Simulation summary

With DFT (PBEsol), we obtain for AsSeV2 in P21/m a net magnetic moment μ of 0.00 μB/atom. With r2SCAN meta-GGA, we obtain for C2TaV2Zn in P63/mmc a net magnetic moment μ of 0.00 μB/atom. With r2SCAN+rVV10, we obtain for Cd14Te16Ti in P-42m a net magnetic moment μ of 0.00 μB/atom. Calculations on FeGe2Sr in P21/m with r2SCAN meta-GGA yield a net magnetic moment μ of 0.00 μB/atom. With r2SCAN meta-GGA, we obtain for AsGe in Cmc21 a net magnetic moment μ of 0.00 μB/atom. Calculations on As6PdRu in Pn-3 with r2SCAN+rVV10 yield a net magnetic moment μ of 0.00 μB/atom. Calculations on Al47B98Yb2 in P6/m with r2SCAN meta-GGA yield a net magnetic moment μ of 0.00 μB/atom. With vdW-DF-cx, we obtain for Al2ScSe4 in R-3m a net magnetic moment μ of 0.00 μB/atom. With r2SCAN meta-GGA, we obtain for Be3ReSiW in P63mc a net magnetic moment μ of 0.00 μB/atom. With HSE06+D3, we obtain for BiO4Y in P4/nbm a net magnetic moment μ of 0.00 μB/atom. Calculations on Cu2La2O5 in Pm with r2SCAN+U yield a net magnetic moment μ of 0.00 μB/atom. Calculations on Ba2BiLiSr2Te3 in P63/mmc with r2SCAN+rVV10 yield a net magnetic moment μ of 0.00 μB/atom.